First-principles data

MgLuYAl in F-43m by DFT-LDA -> bulk modulus B 65 GPa
CoNiCu in P3m1 by MACE-MPA-0 (machine-learned potential) -> bulk modulus B 172 GPa
Sc₃AgZn₃Si₂ in P-62m by PET-MAD-S 1.6 (machine-learned potential) -> bulk modulus B 94 GPa
Ni2GaSi in P4/mmm by DFT (PBEsol) -> bulk modulus B 177 GPa
HfZrVN₃ in P6₃mc by PET-OMat-S (machine-learned potential) -> bulk modulus B 266 GPa
InGa₂PAs₂ in Cm by PET-OMAD-S (machine-learned potential) -> bulk modulus B 64 GPa
Ba2NF in R-3m by r2SCAN meta-GGA -> bulk modulus B 53 GPa
NaBiZr₂O₆ in R3 by SevenNet-0 (machine-learned potential) -> bulk modulus B 98 GPa